RPBE predicts that a Si-centred dangling bond with mixed Si₂Ge back-bonding near SiO₂ on Si-strained Si₀.₇₅Ge₀.₂₅(110) (0.8 Å into the Si0.75Ge0.25 from interface 2, total charge 0, reaction: Si• + H2O → Si-OH + H) (remark: one path at one site in one model; the bonds that change differ from those named; the released atom ends up bonded, not free; not checked against measurements) has a relative energy of the transition state (zero: separated neutral dangling bond and H₂O gas molecule) of 1.47 eV and an EFS relative to neutral DB + H₂O(g) of 1.15 eV.
RPBE gives a Si dangling bond (backed by two Si and one Ge, a centre of the Pb family) near the interface of SiO₂ on Si₀.₅Ge₀.₅(001) pseudomorphic to Si (0.9 Å into the Si0.5Ge0.5 from interface 1, total charge 0, reaction: Si• + H2O → Si-OH + H) (remark: one path at one site in one model; the bonds that change differ from those named; the released atom ends up bonded, not free; may include a change elsewhere in the stack; not checked against measurements) a relative energy of the transition state (zero: separated neutral dangling bond and H₂O gas molecule) of 1.26 eV and an EFS relative to neutral DB + H₂O(g) of 0.21 eV.